Computed values

the reaction CHCCHCCHO* + O* → CHCCHCCO* + OH* on Rh(100) by r²SCAN+rVV10//rev-vdW-DF2 (remark: the same calculation in rev-vdW-DF2 missed its lab check) → activation barrier from the separately adsorbed reactants 1.62 eV
reaction Ir(EtCp)* + O* → Ir* + cyclo[C(CH2CH3)(O)CHCHCHCH]* on Ir(100) by r²SCAN+rVV10//rev-vdW-DF2 (remark: the same calculation in rev-vdW-DF2 missed its lab check; only an estimate, as no saddle converged) → activation barrier from the separately adsorbed reactants 2.88 eV
surface reaction ZrCpCl3* + AlI3* → ZrCpCl2* + AlClI3* on the Al-terminated (110) surface of D0_23 ZrAl3 by rev-vdW-DF2 (remark: this method missed its lab check; the saddle has no imaginary mode on a rigid slab; the saddle is mainly another motion than the bond's breaking; further bonds break past the saddle; the top lies below the separated reactants or products) → activation barrier from the separately adsorbed reactants 0.38 eV
the reaction AlH3* + CuI* → AlH3I* + Cu* on Al/Cu-terminated η2-CuAl(001) (axes b < c < a) by r²SCAN+rVV10//rev-vdW-DF2 (remark: the same calculation in rev-vdW-DF2 missed its lab check) → activation barrier from the separately adsorbed reactants 0.77 eV